Relaxed structures from a DFT study of interstitial H in amorphous In-Sn-Zn oxide (In:Sn:Zn = 3:1:2)

They can include metastable forms and reference structures, such as a clean host or a free molecule. Learned potentials proposed many of the starting structures, and made any amorphous part.

A periodic cell (HIn30O85Sn10Zn20, charge +1), relaxed in r2SCAN:
146
Lattice="12.2868 0 0 0 12.2868 0 0 0 12.2868" pbc="T T T"
In 7.048 7.984 0.141
O 0.198 10.496 0.059
Zn 7.151 1.523 0.236
O 3.746 3.78 0.158
O 10.395 8.124 0.151
O 3.666 9.471 0.304
In 2.222 11.316 0.53
O 4.264 12.2 0.513
O 8.774 0.572 0.577
O 1.865 1.303 0.637
O 10.347 4.851 0.602
Zn 3.784 1.805 0.904
O 7.046 3.317 0.882
O 7.897 6.293 0.971
O 7.5 9.871 0.976
Zn 5.317 10.588 1.054
Zn 9.767 6.818 1.398
Sn 3.55 7.689 1.397
O 1.411 7.753 1.415
O 5.57 7.715 1.612
O 11.027 2.039 1.698
Zn 4.205 4.52 1.819
Zn 11.516 10.729 1.757
Zn 0.806 2.174 1.968
Sn 10.785 3.974 2.354
O 0.557 4.202 2.411
O 4.652 2.568 2.465
O 1.306 11.085 2.482
Zn 1.22 6.007 2.603
O 3.217 6.029 2.582
O 11.654 8.999 2.615
In 9.303 1.068 2.715
O 7.136 1.161 2.727
O 9.956 11.267 2.754
Sn 6.705 3.172 2.885
In 8.105 9.953 2.937
O 5.74 4.968 2.953
O 10.381 5.903 3.046
In 6.91 6.683 3.009
O 5.834 10.519 2.987
O 8.759 3.514 3.082
O 8.661 7.957 3.085
O 3.273 8.773 3.078
Sn 1.286 9.055 3.234
O 1.614 1.816 3.739
In 10.77 7.707 4.035
In 6.135 0.017 4.145
O 0.712 7.229 4.13
Zn 4.81 9.27 4.125
In 3.802 2.329 4.381
O 11.053 3.582 4.351
In 1.688 12.121 4.447
O 3.997 0.262 4.537
O 5.548 7.439 4.544
O 2.938 4.154 4.562
In 4.05 5.92 4.622
O 7.966 11.102 4.615
O 9.705 1.028 4.743
In 0.853 3.614 4.783
In 9.454 4.882 4.811
O 6.059 2.803 4.861
O 1.768 10.027 4.925
O 7.446 5.443 4.995
In 10.166 11.333 5.061
O 11.067 9.338 5.317
O 12.149 11.834 5.745
O 8.051 8.557 5.919
Zn 10.362 2.268 6.007
O 10.129 6.515 5.967
O 4.984 9.829 6.029
Zn 0.944 6.883 6.07
O 6.117 12.23 6.247
O 0.578 5.061 6.262
O 2.983 6.867 6.321
In 6.773 7.031 6.309
O 0.035 2.423 6.412
Sn 6.77 3.972 6.417
O 2.203 0.506 6.515
O 5.126 5.335 6.514
In 7.173 10.348 6.456
O 8.938 3.693 6.575
In 0.611 9.966 6.662
In 3.976 11.675 6.694
In 9.938 8.529 6.873
O 9.48 10.655 6.998
Sn 0.347 0.684 7.439
O 2.81 3.523 7.368
In 4.015 8.588 7.437
O 0.161 8.079 7.466
O 2.589 10.117 7.554
Zn 6.409 0.948 7.837
Sn 3.408 5.366 7.798
O 7.391 5.532 7.839
O 10.64 1.081 7.885
O 6.017 2.883 7.877
In 0.668 3.837 7.944
In 9.53 5.452 7.944
O 6.207 8.091 8.083
Zn 3.454 2.105 8.447
O 4.538 0.453 8.482
O 7.231 10.887 8.504
O 0.239 11.217 8.536
O 9.652 7.456 8.551
In 9.202 11.913 8.575
O 8.141 1.432 8.755
O 10.986 4.172 8.783
O 3.898 7.072 8.85
O 1.142 1.902 8.878
O 1.669 5.486 9.015
Zn 9.938 2.419 9.105
Zn 0.795 7.26 9.133
H 11.599 9.207 9.216
In 5.991 6.061 9.418
O 4.438 9.834 9.436
Zn 1.968 10.527 9.373
Zn 7.084 2.78 9.59
O 4.297 4.685 9.606
Sn 6.426 9.457 9.641
O 11.153 9.333 10.065
O 1.609 8.723 10.284
O 3.381 2.075 10.45
O 9.267 5.785 10.518
Sn 9.923 7.701 10.511
O 9.735 11.69 10.534
In 4.584 0.023 10.594
O 6.754 4.42 10.57
Zn 11.682 11.272 10.593
O 11.896 6.716 10.66
In 3.643 8.302 10.669
O 8.198 8.901 10.73
O 2.365 11.864 10.723
O 5.815 7.721 10.771
Sn 1.444 1.649 10.896
In 11.227 4.645 10.921
O 6.048 1.618 10.974
O 9.669 2.997 10.971
Zn 5.023 3.34 11.033
In 2.592 4.884 10.986
O 11.934 0.856 11.121
O 0.857 3.68 11.181
O 6.234 10.901 11.165
In 8.287 11.038 11.763
O 3.252 6.656 11.919
Zn 10.348 1.458 12.005
In 8.305 4.548 12.015
In 0.244 8.384 12.015

A periodic cell (HIn30O85Sn10Zn20, charge +1), relaxed in HSE06:
146
Lattice="12.2868 0 0 0 12.2868 0 0 0 12.2868" pbc="T T T"
O 3.754 3.793 0.145
In 7.032 7.989 0.14
O 10.418 8.118 0.146
O 0.204 10.486 0.06
Zn 7.175 1.552 0.185
O 3.662 9.461 0.313
In 2.213 11.324 0.521
O 4.253 12.198 0.501
O 8.762 0.56 0.56
O 1.854 1.315 0.632
O 10.345 4.836 0.611
Zn 3.777 1.815 0.887
O 7.099 3.313 0.892
O 7.897 6.316 0.962
O 7.48 9.878 0.967
Zn 5.283 10.584 1.077
Zn 9.765 6.819 1.394
Sn 3.541 7.687 1.402
O 1.411 7.762 1.418
O 5.558 7.708 1.606
O 11 2.049 1.714
Zn 4.233 4.53 1.807
Zn 11.525 10.71 1.762
Zn 0.797 2.182 1.976
O 4.674 2.569 2.448
Sn 10.774 3.981 2.368
O 0.541 4.202 2.42
O 1.325 11.08 2.478
Zn 1.226 6.008 2.61
O 3.227 6.028 2.588
O 11.668 9.004 2.649
In 9.306 1.036 2.704
O 9.944 11.25 2.742
O 7.164 1.175 2.78
Sn 6.73 3.176 2.887
O 5.776 4.964 2.926
In 8.103 9.954 2.921
O 10.392 5.922 3.046
In 6.898 6.694 3.006
O 5.828 10.522 3.002
O 8.761 3.563 3.099
O 8.635 7.965 3.099
O 3.269 8.77 3.079
Sn 1.296 9.059 3.236
O 1.611 1.809 3.744
In 10.79 7.707 4.047
In 6.139 0.009 4.148
O 0.723 7.239 4.132
Zn 4.806 9.258 4.138
In 3.823 2.335 4.349
O 11.054 3.604 4.356
O 4.007 0.284 4.549
O 5.534 7.418 4.544
In 1.687 12.125 4.459
O 2.944 4.138 4.564
In 4.041 5.906 4.638
O 7.966 11.084 4.607
O 9.743 1.008 4.713
In 0.854 3.599 4.791
In 9.445 4.903 4.8
O 6.063 2.839 4.853
O 1.751 10.04 4.919
O 7.443 5.46 5.008
In 10.166 11.322 5.066
O 11.04 9.327 5.337
O 12.148 11.822 5.75
Zn 10.364 2.276 5.972
O 10.122 6.523 5.961
O 8.013 8.551 5.967
Zn 0.96 6.87 6.073
O 4.982 9.816 6.051
O 6.113 12.221 6.242
O 0.584 5.045 6.255
O 2.998 6.845 6.325
In 6.744 7.023 6.317
O 0.035 2.414 6.416
Sn 6.784 3.991 6.404
In 7.167 10.356 6.447
O 2.196 0.49 6.525
O 8.942 3.705 6.549
O 5.131 5.335 6.532
In 0.62 9.966 6.667
In 3.974 11.669 6.697
In 9.898 8.534 6.875
O 9.47 10.663 6.991
Sn 0.334 0.676 7.436
O 2.806 3.538 7.392
O 0.215 8.083 7.463
In 4.003 8.588 7.458
O 2.6 10.124 7.548
Zn 6.393 0.973 7.817
Sn 3.412 5.369 7.814
O 7.415 5.531 7.836
O 10.64 1.066 7.89
O 6.057 2.901 7.858
In 0.668 3.838 7.939
In 9.548 5.46 7.911
O 6.186 8.026 8.12
Zn 3.376 2.065 8.445
O 4.529 0.452 8.479
O 7.242 10.828 8.491
O 0.249 11.217 8.526
O 9.71 7.445 8.551
In 9.188 11.909 8.569
O 8.135 1.416 8.754
O 10.984 4.185 8.775
O 1.132 1.893 8.876
O 3.839 7.086 8.853
O 1.671 5.468 9.023
Zn 9.95 2.416 9.098
Zn 0.813 7.259 9.14
H 11.596 9.199 9.217
In 6.014 6.066 9.412
O 4.44 9.803 9.436
Zn 1.97 10.525 9.374
Zn 7.094 2.794 9.573
O 4.313 4.722 9.612
Sn 6.418 9.437 9.639
O 11.158 9.323 10.065
O 1.617 8.726 10.301
O 3.355 2.079 10.45
O 9.284 5.802 10.544
Sn 9.932 7.703 10.514
O 9.714 11.652 10.516
In 4.581 0.038 10.593
O 6.771 4.432 10.569
Zn 11.664 11.27 10.605
O 11.905 6.717 10.668
In 3.643 8.29 10.678
O 8.19 8.876 10.732
O 2.369 11.87 10.726
O 5.81 7.713 10.777
Sn 1.429 1.657 10.899
In 11.221 4.658 10.918
O 6.031 1.638 10.957
O 9.676 3.007 10.961
Zn 5.019 3.36 11.006
In 2.589 4.886 10.985
O 11.931 0.856 11.131
O 6.236 10.908 11.126
O 0.852 3.686 11.173
In 8.265 11.032 11.747
O 3.233 6.657 11.93
Zn 10.348 1.484 12.018
In 8.31 4.571 12.017
In 0.256 8.38 12.01

A periodic cell (HIn30O85Sn10Zn20, charge -1), relaxed in r2SCAN:
146
Lattice="12.2868 0 0 0 12.2868 0 0 0 12.2868" pbc="T T T"
Zn 7.068 1.692 0.022
O 3.622 3.783 0.138
In 6.975 7.973 0.153
O 10.553 8.162 0.234
O 8.708 0.844 0.341
O 3.744 9.498 0.334
In 2.179 11.269 0.48
O 4.237 12.236 0.454
O 1.793 1.302 0.608
O 10.303 4.909 0.669
Zn 3.707 1.809 0.884
O 7.056 3.388 0.87
O 7.885 6.311 0.963
O 7.11 9.902 0.958
Zn 11.051 10.074 1.103
Zn 5.256 10.69 1.111
Zn 9.748 6.794 1.382
Sn 3.604 7.727 1.443
O 1.517 8.014 1.453
O 10.955 2.083 1.646
Zn 4.288 4.534 1.73
O 5.601 7.661 1.703
O 9.481 11.031 1.761
Zn 0.74 2.171 1.949
Zn 1.24 5.845 1.913
In 9.333 0.822 2.439
O 4.687 2.553 2.401
Sn 10.67 3.987 2.43
O 0.466 4.134 2.484
O 3.165 5.975 2.466
O 1.718 11.094 2.489
O 7.237 1.177 2.745
O 11.683 9.42 2.749
Sn 6.754 3.18 2.856
In 7.919 9.931 2.879
O 5.733 4.959 2.963
O 8.666 8.003 2.982
O 8.701 3.75 3.133
In 6.959 6.638 3.07
O 5.789 10.632 3.089
O 10.364 5.974 3.157
O 3.327 8.605 3.243
Sn 1.36 9.16 3.21
O 1.622 1.843 3.713
In 10.829 7.881 3.84
O 0.643 7.398 4.078
Zn 4.834 9.296 4.148
In 6.2 0.124 4.2
In 3.826 2.408 4.32
O 10.019 0.892 4.39
O 10.992 3.606 4.411
In 1.752 12.162 4.416
O 8.091 11.11 4.548
O 4.046 0.364 4.59
O 2.938 4.202 4.566
In 3.986 6.008 4.562
O 5.567 7.452 4.591
In 0.841 3.66 4.74
O 6.057 2.779 4.812
O 1.806 10.102 4.942
In 9.486 4.968 4.989
O 7.452 5.504 5.037
In 10.148 11.308 5.209
O 10.974 9.346 5.303
Zn 10.324 2.227 5.814
O 8.089 8.552 5.792
O 12.145 11.812 5.767
Zn 0.937 6.909 5.924
O 4.946 9.931 5.984
O 0.599 5.093 6.223
O 2.971 6.915 6.322
O 6.241 12.235 6.251
O 0 2.445 6.381
Sn 6.753 3.958 6.379
O 10.043 6.388 6.378
In 6.8 7.065 6.365
O 2.178 0.504 6.522
O 8.805 3.514 6.466
O 5.101 5.321 6.491
In 7.191 10.3 6.483
In 0.634 9.984 6.655
In 3.983 11.719 6.657
In 9.959 8.483 6.877
O 9.451 10.653 7.082
O 0.075 8.099 7.305
Sn 0.295 0.699 7.408
O 2.753 3.55 7.389
In 4.064 8.633 7.388
O 2.599 10.099 7.579
O 10.582 1.099 7.822
O 6 2.857 7.834
Sn 3.397 5.383 7.794
Zn 6.441 0.906 7.903
In 0.617 3.889 7.939
O 7.325 5.57 7.904
O 6.265 8.499 7.903
In 9.437 5.66 8.307
O 4.516 0.461 8.425
Zn 3.32 2.04 8.386
O 7.219 11.07 8.482
O 0.201 11.208 8.546
O 9.243 7.765 8.619
In 9.201 11.961 8.663
O 1.115 1.872 8.821
O 10.96 4.276 8.801
O 4.104 7.086 8.777
O 8.176 1.511 8.871
Zn 0.755 7.337 8.922
Zn 9.908 2.568 9.001
O 1.663 5.592 8.972
Zn 1.934 10.484 9.371
Zn 7.007 2.857 9.542
In 5.931 6.012 9.497
O 4.476 9.948 9.527
O 4.185 4.726 9.665
Sn 6.501 9.617 9.662
H 10.983 9.386 10.076
O 1.693 8.621 10.174
O 11.693 6.896 10.264
O 3.324 1.964 10.398
Sn 9.931 7.987 10.488
Zn 11.704 11.194 10.527
In 4.552 12.282 10.546
O 6.749 4.442 10.59
O 9.244 6.005 10.568
O 9.759 11.467 10.559
O 5.912 7.79 10.667
In 3.738 8.344 10.658
O 2.311 11.818 10.705
O 5.92 1.714 10.849
Sn 1.389 1.612 10.851
O 9.743 3.185 10.933
Zn 4.786 3.314 10.914
O 0.823 3.578 10.942
O 8.196 9.045 10.916
In 11.37 4.843 11.033
O 11.894 0.783 11.104
In 2.395 5.045 11.119
O 6.35 11.126 11.066
Zn 10.39 1.63 11.905
O 3.503 6.727 11.934
In 0.46 8.027 11.899
In 8.338 4.601 11.977
In 8.32 11.108 11.988
O 0.243 10.251 12.125
O 0.761 5.9 12.277

A periodic cell (HIn30O85Sn10Zn20, charge -1), relaxed in HSE06:
146
Lattice="12.2868 0 0 0 12.2868 0 0 0 12.2868" pbc="T T T"
Zn 7.082 1.709 0.004
O 3.62 3.796 0.134
In 6.962 7.984 0.151
O 10.558 8.154 0.236
O 8.698 0.82 0.338
O 3.738 9.492 0.333
O 4.234 12.236 0.448
In 2.177 11.274 0.476
O 1.784 1.314 0.601
O 10.304 4.906 0.676
Zn 3.699 1.812 0.88
O 7.107 3.383 0.878
O 7.879 6.328 0.936
O 7.103 9.914 0.943
Zn 11.052 10.057 1.103
Zn 5.236 10.68 1.123
Zn 9.733 6.794 1.386
Sn 3.596 7.734 1.449
O 1.517 8.019 1.455
O 10.928 2.091 1.665
Zn 4.297 4.546 1.727
O 5.592 7.666 1.695
O 9.475 11.024 1.751
Zn 1.258 5.827 1.903
Zn 0.723 2.163 1.956
In 9.33 0.796 2.434
O 4.702 2.558 2.387
Sn 10.664 3.998 2.437
O 0.454 4.13 2.49
O 3.176 5.989 2.483
O 1.715 11.104 2.481
O 7.259 1.193 2.789
O 11.693 9.419 2.752
Sn 6.775 3.189 2.855
O 5.766 4.958 2.934
In 7.921 9.932 2.858
O 8.631 8.003 2.983
O 8.705 3.788 3.139
In 6.939 6.653 3.065
O 5.797 10.625 3.096
O 10.372 5.994 3.161
O 3.325 8.649 3.219
Sn 1.364 9.175 3.203
O 1.617 1.835 3.719
In 10.859 7.882 3.837
O 0.658 7.431 4.092
In 6.207 0.106 4.197
Zn 4.829 9.288 4.166
In 3.852 2.409 4.296
O 10.03 0.863 4.374
O 10.992 3.625 4.409
In 1.753 12.168 4.423
O 8.098 11.089 4.535
O 4.057 0.379 4.603
O 2.946 4.182 4.561
In 3.981 5.985 4.592
O 5.544 7.429 4.591
In 0.842 3.644 4.74
O 6.054 2.816 4.798
O 1.786 10.123 4.932
In 9.477 4.98 4.987
O 7.446 5.516 5.045
In 10.148 11.298 5.216
O 10.94 9.332 5.298
Zn 10.321 2.229 5.775
O 8.06 8.548 5.82
O 12.135 11.798 5.791
Zn 0.949 6.903 5.929
O 4.946 9.925 6.007
O 0.609 5.08 6.207
O 6.25 12.225 6.239
O 2.985 6.896 6.336
O 12.278 2.433 6.382
O 8.79 3.506 6.421
Sn 6.76 3.968 6.364
O 10.033 6.385 6.38
In 6.782 7.057 6.369
O 2.171 0.484 6.529
O 5.105 5.315 6.508
In 7.194 10.303 6.476
In 0.65 9.99 6.664
In 3.981 11.714 6.66
In 9.933 8.48 6.865
O 9.444 10.657 7.075
O 0.104 8.111 7.299
Sn 0.286 0.694 7.415
O 2.747 3.563 7.407
In 4.073 8.637 7.424
O 2.608 10.096 7.576
O 6.025 2.865 7.812
Sn 3.397 5.383 7.81
Zn 6.437 0.917 7.88
O 10.59 1.081 7.852
In 0.612 3.895 7.924
O 7.338 5.572 7.907
O 6.253 8.458 7.922
In 9.446 5.673 8.31
O 4.514 0.456 8.421
Zn 3.282 2.022 8.384
O 7.226 11.027 8.471
O 9.286 7.762 8.622
O 0.221 11.213 8.553
In 9.189 11.954 8.658
O 1.105 1.873 8.82
O 10.958 4.281 8.79
O 4.097 7.077 8.784
O 8.173 1.498 8.869
Zn 0.753 7.342 8.932
Zn 9.926 2.554 9.013
O 1.663 5.588 8.972
Zn 1.944 10.48 9.378
Zn 7.004 2.862 9.527
In 5.938 6.014 9.489
O 4.475 9.907 9.518
O 4.193 4.739 9.666
Sn 6.492 9.599 9.656
H 10.976 9.368 10.09
O 1.703 8.617 10.191
O 11.699 6.897 10.282
O 3.31 1.962 10.398
Sn 9.935 7.984 10.498
Zn 11.704 11.222 10.536
O 9.749 11.446 10.543
In 4.553 0.013 10.551
O 6.766 4.453 10.58
O 9.264 6.008 10.567
O 5.911 7.779 10.669
In 3.74 8.33 10.669
O 2.319 11.822 10.713
O 5.912 1.728 10.847
Sn 1.382 1.626 10.853
O 9.749 3.196 10.936
Zn 4.774 3.321 10.906
O 0.821 3.587 10.945
O 8.185 9.029 10.907
In 11.371 4.851 11.034
O 6.343 11.121 11.034
O 11.892 0.808 11.114
In 2.391 5.05 11.121
Zn 10.382 1.65 11.928
O 3.493 6.731 11.949
In 0.464 8.028 11.904
In 8.343 4.62 11.969
In 8.304 11.103 11.96
O 0.246 10.254 12.122
O 0.772 5.903 12.277

A periodic cell (HIn30O85Sn10Zn20, charge -1), relaxed in r2SCAN:
146
Lattice="12.2868 0 0 0 12.2868 0 0 0 12.2868" pbc="T T T"
Zn 7.172 1.558 0.105
O 3.591 3.823 0.138
O 10.489 7.873 0.096
In 6.987 8.023 0.17
O 3.751 9.485 0.344
H 9.885 10.293 0.373
O 8.805 0.667 0.497
In 2.224 11.277 0.501
O 4.271 12.217 0.464
O 1.827 1.267 0.621
O 10.312 4.813 0.663
Zn 3.735 1.823 0.84
O 7.103 3.313 0.863
O 7.865 6.289 0.887
O 7.265 9.953 0.969
Zn 5.319 10.67 1.103
Zn 9.727 6.728 1.37
Sn 3.587 7.696 1.422
O 1.476 7.783 1.424
Zn 11.113 10.486 1.401
O 11.034 2.049 1.725
Zn 4.238 4.537 1.747
O 5.596 7.694 1.688
Zn 0.803 2.185 1.942
O 4.661 2.574 2.394
Sn 10.738 3.969 2.424
O 0.517 4.222 2.44
O 11.679 9.073 2.528
O 1.544 11.07 2.485
Zn 1.229 6.028 2.571
O 3.229 6.002 2.576
O 7.138 1.14 2.728
In 9.29 1.063 2.715
Sn 6.718 3.153 2.846
O 9.862 11.264 2.798
O 5.771 4.958 2.912
In 8.009 10.004 2.905
In 6.939 6.669 3.047
O 8.638 8.008 2.961
O 5.785 10.58 3.039
O 8.759 3.478 3.114
O 10.285 5.913 3.129
O 3.28 8.682 3.152
Sn 1.301 9.108 3.176
O 1.61 1.819 3.71
In 10.738 7.805 3.876
O 0.653 7.263 4.053
Zn 4.815 9.268 4.105
In 6.153 0.049 4.202
In 3.816 2.348 4.314
O 11.033 3.583 4.4
In 1.713 12.109 4.414
O 3.999 0.303 4.527
O 2.952 4.153 4.564
In 4.05 5.935 4.613
O 5.576 7.435 4.584
O 7.916 11.073 4.649
O 9.678 1.022 4.755
O 6.052 2.8 4.827
In 0.863 3.596 4.761
In 9.485 4.898 4.947
O 1.727 10.017 4.919
O 7.461 5.445 5.011
In 10.129 11.306 5.033
O 11.024 9.31 5.237
O 12.125 11.826 5.729
O 8.138 8.505 5.801
O 4.93 9.9 5.942
Zn 10.337 2.251 6.028
Zn 0.927 6.889 5.984
O 0.617 5.061 6.191
O 10.111 6.392 6.239
O 2.982 6.904 6.295
O 6.118 12.242 6.27
O 0.038 2.434 6.402
Sn 6.74 3.959 6.41
In 6.831 7.049 6.35
O 2.187 0.492 6.482
O 5.099 5.306 6.493
In 7.157 10.25 6.462
O 8.862 3.664 6.638
In 0.599 9.975 6.664
In 3.986 11.714 6.67
In 10.016 8.482 6.881
O 9.507 10.614 6.968
O 0.098 8.065 7.321
Sn 0.34 0.682 7.409
O 2.788 3.547 7.403
In 4.044 8.617 7.352
O 2.613 10.109 7.54
Sn 3.377 5.404 7.794
Zn 6.446 0.881 7.904
O 10.638 1.126 7.857
O 6.017 2.848 7.869
In 0.655 3.882 7.921
O 7.3 5.579 7.894
O 6.253 8.489 7.871
In 9.462 5.506 8.12
Zn 3.385 2.083 8.448
O 7.236 11.04 8.428
O 4.518 0.468 8.461
O 0.253 11.208 8.515
In 9.235 11.935 8.503
O 9.27 7.607 8.561
O 1.155 1.874 8.838
O 11.009 4.197 8.804
O 4.115 7.085 8.763
O 8.181 1.456 8.868
O 1.618 5.647 8.876
Zn 9.948 2.46 9.119
Zn 0.686 7.456 9.125
Zn 1.994 10.494 9.358
In 5.912 6.001 9.496
O 4.486 9.963 9.527
Zn 7.018 2.794 9.588
Sn 6.484 9.604 9.614
O 4.16 4.723 9.677
O 11.549 8.664 10.023
O 1.805 8.704 10.226
O 9.823 11.24 10.293
O 3.362 1.969 10.45
O 9.5 5.828 10.47
Sn 9.819 7.86 10.47
Zn 11.732 11.089 10.524
O 6.792 4.447 10.567
In 4.587 12.285 10.565
O 5.897 7.777 10.683
In 3.769 8.334 10.678
O 2.34 11.835 10.704
O 8.159 8.954 10.812
Sn 1.41 1.562 10.863
O 5.969 1.712 10.95
O 9.735 3.037 10.998
Zn 4.806 3.334 10.971
In 11.329 4.649 11.003
O 6.409 11.091 11.049
O 11.886 0.749 11.079
O 0.854 3.528 11.112
In 2.326 5.1 11.056
O 0.456 6.23 11.233
In 8.437 11.043 11.817
O 3.484 6.679 11.943
In 0.324 8.251 11.941
In 8.349 4.545 11.977
Zn 10.447 1.524 12.054
O 0.282 10.387 12.259

A periodic cell (HIn30O85Sn10Zn20, charge -1), relaxed in HSE06:
146
Lattice="12.2868 0 0 0 12.2868 0 0 0 12.2868" pbc="T T T"
Zn 7.183 1.568 0.082
O 3.592 3.83 0.14
O 10.498 7.866 0.092
In 6.976 8.027 0.165
O 3.746 9.478 0.35
H 9.847 10.239 0.365
O 4.266 12.213 0.448
O 8.797 0.644 0.486
In 2.217 11.279 0.492
O 1.819 1.278 0.62
O 10.302 4.791 0.677
Zn 3.729 1.823 0.836
O 7.163 3.297 0.879
O 7.865 6.304 0.854
O 7.246 9.953 0.959
Zn 5.297 10.661 1.114
Zn 9.721 6.71 1.353
Sn 3.584 7.697 1.429
O 1.486 7.799 1.423
Zn 11.099 10.461 1.374
O 11.006 2.059 1.748
Zn 4.255 4.546 1.747
O 5.591 7.691 1.682
Zn 0.79 2.186 1.952
O 4.683 2.578 2.383
Sn 10.724 3.976 2.447
O 0.499 4.221 2.458
O 11.7 9.095 2.532
O 1.579 11.071 2.477
Zn 1.234 6.032 2.565
O 3.239 6.007 2.59
In 9.295 1.03 2.706
O 7.164 1.158 2.779
O 9.842 11.245 2.787
Sn 6.745 3.162 2.852
O 5.811 4.957 2.879
In 8.002 10.005 2.889
O 8.607 8.012 2.967
O 5.785 10.582 3.046
O 8.758 3.532 3.149
O 10.29 5.933 3.131
In 6.921 6.685 3.051
O 3.28 8.687 3.148
Sn 1.313 9.119 3.163
O 1.606 1.816 3.718
In 10.75 7.821 3.84
O 0.657 7.281 4.039
Zn 4.811 9.264 4.114
In 6.156 0.037 4.205
In 3.841 2.359 4.291
O 11.031 3.611 4.417
In 1.721 12.115 4.413
O 4.011 0.328 4.535
O 2.957 4.14 4.569
In 4.033 5.929 4.642
O 5.556 7.417 4.591
O 7.913 11.056 4.643
O 9.72 1.005 4.726
O 6.049 2.841 4.822
In 0.862 3.588 4.77
In 9.469 4.918 4.95
O 1.709 10.034 4.901
O 7.448 5.463 5.032
In 10.125 11.293 5.032
O 10.976 9.297 5.218
O 12.122 11.815 5.737
O 8.109 8.502 5.832
Zn 10.335 2.254 6.007
Zn 0.924 6.885 5.966
O 4.927 9.898 5.954
O 0.642 5.053 6.192
O 10.101 6.384 6.255
O 2.984 6.898 6.313
O 6.117 12.232 6.264
O 0.042 2.432 6.41
Sn 6.739 3.978 6.406
In 6.81 7.048 6.363
O 2.18 0.463 6.481
O 5.09 5.306 6.513
In 7.152 10.25 6.457
O 8.846 3.671 6.622
In 0.617 9.993 6.66
In 3.989 11.712 6.67
In 9.994 8.478 6.866
O 9.512 10.616 6.965
O 0.11 8.094 7.281
Sn 0.334 0.679 7.404
O 2.775 3.569 7.443
In 4.046 8.614 7.363
O 2.627 10.103 7.536
Sn 3.365 5.415 7.818
Zn 6.442 0.894 7.885
O 10.64 1.113 7.856
O 6.041 2.857 7.853
In 0.65 3.889 7.924
O 7.299 5.59 7.904
O 6.23 8.478 7.883
In 9.462 5.516 8.12
O 7.249 11.007 8.416
O 4.514 0.464 8.458
Zn 3.345 2.063 8.453
O 0.271 11.214 8.513
In 9.232 11.925 8.5
O 9.301 7.605 8.564
O 1.153 1.857 8.836
O 11.008 4.206 8.8
O 4.113 7.087 8.768
O 8.183 1.442 8.864
O 1.606 5.664 8.89
Zn 9.957 2.458 9.11
Zn 0.704 7.484 9.074
Zn 2.009 10.492 9.359
In 5.91 6.001 9.5
Zn 7.02 2.798 9.576
Sn 6.48 9.6 9.61
O 4.489 9.959 9.551
O 4.158 4.744 9.687
O 11.566 8.578 10.022
O 1.818 8.696 10.222
O 9.824 11.228 10.283
O 3.356 1.958 10.456
O 9.52 5.827 10.475
Sn 9.82 7.847 10.475
Zn 11.736 11.132 10.533
In 4.592 0.003 10.563
O 6.803 4.454 10.563
O 5.898 7.775 10.68
In 3.773 8.33 10.689
O 2.333 11.84 10.711
O 8.157 8.936 10.801
Sn 1.409 1.566 10.864
O 5.964 1.722 10.94
O 9.74 3.047 10.991
Zn 4.791 3.337 10.959
In 11.335 4.648 11.014
O 6.428 11.098 11.019
O 11.889 0.769 11.101
O 0.857 3.522 11.082
In 2.322 5.102 11.079
O 0.475 6.179 11.342
In 8.435 11.029 11.802
In 0.334 8.228 11.926
In 8.351 4.554 11.971
O 3.483 6.688 11.956
Zn 10.435 1.546 12.064
O 0.281 10.371 12.242
